First-principles data

When triclinic TaNa4Sb3O12 in P-1 is calculated with DFT-r2SCAN, the mixing energy relative to NaTaO3 and NaSbO3 in the Pnma structure is -7.155 meV per atom.